Calculated properties

CsK2Br3 in Immm, neutral Cs-on-K antisite, 30-atom cell by HSE06 hybrid DFT => calculated largest energy gap near the Fermi level 5.439 eV, calculated gap between the highest occupied and lowest unoccupied levels 5.439 eV
Cd2HfSnO6 in R3, In substituting for Sn, 1 in 4 by DFT-LDA (remark: doubtful) => net spin magnetisation per cell 0.306 μ_B, highest spin magnetic moment among all atomic sites 0.020 μ_B
LuAgTe2 in P-3m1, (10-10) surface, 11.1 Å film by r2SCAN+SOC => electron affinity χ 4.20 eV
monoclinic Sc6Ge2PTe3 in C2/m by r2SCAN meta-GGA => density of electronic states g(E) within roughly 0.4 eV on either side of the Fermi level 0.273 states/eV per atom
RuBiAs in P21/c, (010) surface, 9.7 Å film by DFT (PBEsol) => work function 4.44 eV
orthorhombic InZn4Pt3Sr2 in C222, Al(Zn) defect (site 1 of 3), 1/12 substitution by DFT (PBEsol) => energy of substitution -0.76 eV
Cs2NbBr2I4 in C2/m by r2SCAN meta-GGA => a-axis lattice constant 13.74 Å, b-axis lattice constant 8.132 Å, lattice constant c 6.775 Å, density ρ 4.535 g/cm3, avg. NN distance rNN 2.947 Å, conventional-cell β 97.00 °
LaZnGa3 in P21/m by DFT (PBEsol) => average volume per atom 19.2 Å³/atom
monoclinic AlNi8Zr3 in Cm by optPBE-vdW => density of electronic states g(E) within roughly 0.4 eV on either side of the Fermi level 0.802 states/eV per atom
(110)-oriented rocksalt PbPo surface, d_slab = 13.9 Å by r2SCAN+rVV10 => surface formation energy 0.39 J/m2
NbW6Mo in Cmmm, Hf substituting for W (site 2 of 3), 1 in 24 by PET-OMat-S (machine-learned potential) => energy of substitution 0.02 eV
(100)-oriented tetragonal ScSrP surface in P4/nmm, d_slab = 10.4 Å by HSE06 hybrid DFT => work function 3.09 eV
SnGe4Se4Te in R3m, (11-20) surface, 4.0 Å film by HISS (remark: doubtful: it includes the strain energy of another functional's geometry) => surface formation energy 0.15 J/m2
monoclinic Al3Ga2InSb6 in Pm, neutral Ga(Al) defect (site 3 of 3), 48-atom cell, chemical potentials of the pure elements by DFT (PBEsol) => ΔEf 0.03 eV
ScTi2Ir9 in P4/mmm, neutral Ti-on-Sc antisite, 48-atom cell, from the pure elements by DFT (PBEsol) => ΔEf -0.57 eV
(101)-oriented tetragonal Al6Ag surface in I4/mmm, d_slab = 8.6 Å by r2SCAN+D4 => work function 3.92 eV